First-principles data

r2SCAN with HSE06 band edges run on MgSb2O4 in P42/mbc, nickel substitutional on magnesium, in the growth that favours it most finished: E_form at the VBM (q = +2) = -0.18 eV, E_form at the VBM (q = +1) = -0.59 eV, E_form at the VBM (q = 0) = 0.08 eV, E_form at the VBM (q = -1) = 3.76 eV, E_form at the VBM (q = -2) = 7.70 eV